DFT results

* Cu2SiTe3 (space group P42/mnm): HSE06 calculated band gap E_g 1.13 eV
* Cu2BeSiSe4 (space group I-42m): strained cells' stresses (r²SCAN) longitudinal modulus used as AMSET input 125 GPa
* CuGe (space group P63/mmc): r2SCAN total magnetic moment per atom 0.00 Bohr magnetons per atom
* In4Te7Se3 (space group Pm), gap: HSE06, wavelength: 1310, thickness: 500: r²SCAN+rVV10 with independent particles and HSE06's gap, at long wavelengths static refractive index in the independent-particle approximation 3.36, static birefringence Δn (IPA) 0.681
* Cu3Ta7O19 (space group P-1), temperature: 300: Boltzmann equation in the hybrid HSE06 directionally averaged HSE06 κ_L at room temperature 3.43 W m-1 K-1, HSE06 Boltzmann-transport lattice thermal conductivity κ_l along the poorest-conducting direction at room temperature 2.84 W m-1 K-1, lattice thermal conductivity anisotropy ratio κ_max/κ_min at room temperature (BTE, HSE06) 1.45, mean phonon Γ/ω (HSE06, 300 K) 2.8 %, ratio of coherences' conductivity κ_C to total lattice thermal conductivity at room temperature (Boltzmann equation, HSE06) 21.95 %
* SnO (space group P212121): r2SCAN bulk modulus B_0 25 GPa; vs experimental value: SnO (P4/nmm): bulk modulus = 35 GPa
* La7Po8 (space group Fm-3m): r²SCAN+rVV10 volume per atom 37.9 Å^3/atom
* Fe3Ni (space group P4/mmm), (102)-oriented surface: r2SCAN vacuum work function 4.79 eV
* Mn2Fe2AsSe2 (space group P21/m), double counting: fixed, bands: r2scan, kelvin: 600: r²SCAN+DMFT at 600 K with a fixed double counting relative resistivity variation (assumed scattering rate 1/τ → 0.1/τ) 2 %, DMFT power factor in the paramagnetic state at 600 K 1.2 μW/(cm K²), electronic contribution to the thermal conductivity of the paramagnetic phase at 600 K (DMFT) 2.9 W m-1 K-1
* Na4CuO3 (space group Immm): r²SCAN+U bulk modulus B_0 49 GPa
* Al3Si (space group Pm-3m), spin-orbit: if heavy: isotropic Eliashberg theory in r²SCAN isotropic Eliashberg T_c (r2SCAN, SOC-corrected where applicable) 6.5 K
* Ta3Ir4Al (space group I4/mmm): a learned potential, on a structure that the potential relaxed and DFT didn't MLIP-relaxed volume (no DFT relaxation) 15.33 Å^3/atom, formation energy from a machine-learning potential on its own relaxed structure without DFT relaxation -0.618 eV atom⁻¹, machine-learned force field energy above the hull of competing phases (MLFF-optimised geometry, not optimised by DFT) 116 meV/atom
* MgGa6SiO12 (space group R-3), wavelength: 193, thickness: 1200, diameter: 40, bias: 3, gap: HSE06, bands: semilocal: HSE06, with r²SCAN's spin-orbit correction calculated photodiode band gap 4.72 eV
* In3Sn2Mo2S4 (space group R-3m): r²SCAN+rVV10 bulk modulus B_0 54 GPa
* Sb4Te3 (space group P-3m1): r²SCAN+rVV10 calculated density 6.08 g cm⁻³, decomposition energy (negative if stable) 23 meV/atom, crystal binding energy relative to isolated atoms 2.72 eV atom⁻¹, density of states at the Fermi level 0.01 per eV per atom
* TlDySe2 (space group R-3m): a model fitted to full electron-phonon transport (PBEsol, on bands fitted to HSE06's) highest direction-averaged electron power factor (PF), modelled by a fit to full matrix elements 9.9 μW/(cm K²)
* Sc2GeN (space group P63/mmc): r²SCAN, from the Fermi surface average unscreened plasma frequency 4.04 eV
* Sc15Os5C19 (space group Cm), wavelength: 633, thickness: 10: r²SCAN+rVV10, for the best-conducting or the mean polarisation (remark: above a zero of ε1 at 0.76 eV that is too damped to count) first plasmon energy E_p (best-conducting or mean polarisation) 22.38 eV
* SmNiH4 (space group Cmcm), (101) surface, no spin: r2SCAN surface energy γ 0.92 J m⁻²
* NiRuAl2 (space group P4/mmm): phonons alone in PBEsol, at 300 K 300 K mean free path of conduction electrons 41.6 nm
* NiTi2O5 (space group Cmcm): r²SCAN+U (remark: without LO-TO splitting) ω_max(Γ) 789 cm⁻¹
* Ra6Zr2Ti3SnO18 (space group P-3m1), start: r²SCAN, carriers: holes: G0W0@r²SCAN, with spin-orbit coupling where it matters, at 300 K valence-band density of states mass from G₀W₀ 1.53 mₑ
* PdO2 (space group Pnnm): r²SCAN+rVV10 formation energy -0.51 eV atom⁻¹
* Gd2HfO5 (space group Cmcm): r2SCAN total magnetic moment per atom 0.00 Bohr magnetons per atom
* CaZr2O5 (space group P21/c): HSE06 calculated minimum direct energy gap 4.96 eV, calculated band gap with SOC 4.96 eV, calculated density 5.62 g cm⁻³, decomposition energy (negative if stable) 54 meV/atom
* TcI3 (space group Pmmn), (010)-oriented surface: r²SCAN+rVV10 ionization energy 5.07 eV
* InGeP (space group Pmn21): DD-r²SCANH with spin-orbit coupling energy by which the lowest direct gap exceeds the band gap with the DD-r2SCANH functional 0.00 eV
* Se2S (space group C2/m): r²SCAN+rVV10 calculated minimum direct energy gap 0.66 eV
* CaBe3TeO7 (space group P63mc): r2SCAN calculated density 4.46 g cm⁻³, decomposition energy (negative if stable) 124 meV/atom, crystal binding energy relative to isolated atoms 5.32 eV atom⁻¹
* HgBe4I10 (space group P1): r2SCAN shear elastic modulus 3 GPa, Young's modulus E 7 GPa
* RaHfSe3 (space group C2/m), NM calculation: r²SCAN+rVV10 calculated band gap E_g 0.22 eV
* Li6Zn2Ta5Sb5O30 (space group P1): r2SCAN calculated density 6.84 g cm⁻³, decomposition energy (negative if stable) 37 meV/atom, crystal binding energy relative to isolated atoms 5.42 eV atom⁻¹